Computed values

GGA-PBEsol run on cubic RuRhGa2 (space group Fm-3m, cubic) finished: formation energy from the elements = -0.5 eV per atom
GGA-PBE run on V2MoReS8, sheet finished: formation energy from the elements = -0.8 eV per atom
SevenNet-l3i5 (machine-learned potential) run on triclinic SnSiGeO6 (space group P1, triclinic) finished: formation energy from the elements = -1.9 eV per atom
SevenNet-l3i5 (machine-learned potential) run on rhombohedral ordered ZnS0.5Se0.5 (space group R3m, rhombohedral) finished: formation energy from the elements = -0.8 eV per atom
GGA-PBEsol run on tetragonal In4Bi3P (space group I4mm, tetragonal) finished: formation energy from the elements = 0.1 eV per atom
r²SCAN run on TaB (space group Cmcm) (remark: doubtful: it includes the strain energy of another functional's geometry) finished: formation energy from the elements = -0.9 eV per atom
LDA run on monoclinic NbWS4 (space group C2/m, monoclinic) (remark: doubtful: it includes the strain energy of another functional's geometry) finished: formation energy from the elements = -1.2 eV per atom
PET-OMat-S (machine-learned potential) run on trigonal Ge3N4 (space group P31c, trigonal) finished: formation energy from the elements = -0.1 eV per atom; vs measured: Ge3N4 (phase not stated): formation enthalpy -65.3 kJ/mol (298 K)
PBEsol+D3(BJ) run on BAl3N4 (space group Pm) (remark: doubtful: it includes the strain energy of another functional's geometry) finished: formation energy from the elements = -1.3 eV per atom
PET-OMat-S (machine-learned potential) run on rhombohedral GaAlB3N5 (space group R3m, rhombohedral) finished: formation energy from the elements = -0.8 eV per atom
r²SCAN run on tetragonal Zn4ZrP2As2 (space group P4/mmm, tetragonal) (remark: doubtful: it includes the strain energy of another functional's geometry) finished: formation energy from the elements = -0.4 eV per atom
GGA-PBEsol run on tetragonal Sn3PbSeS3 (space group P4/mmm, tetragonal) finished: formation energy from the elements = -0.5 eV per atom